First-principles data

| compound | functional | remark | vacancy formation energy of Nb [eV] | formation energy E_f of the Nb self-interstitial defect [eV] |
|---|---|---|---|---|
| Nb self-diffusion along the Σ3 (112)[1-10] symmetric tilt grain boundary in bcc Nb | PBEsol | the same calculation in r2SCAN missed its lab check | 2.55 | 3.29 |